First-principles data

Compound  Symmetry  Functional  Result
3R-molybdenum disulphide  R3m  HSE06  calculated smallest valence-to-conduction band gap at the same k-point 2.263 eV
ThCu₂  P6/mmm  PBEsol+SOC  average DOS within approximately ±0.4 eV of the Fermi level 0.761 states/eV per atom